First-principles data

Task: estimate the r²SCAN+rVV10 result for MoTeO2F6 (Cm).
Answer: formation energy -2.33 eV/atom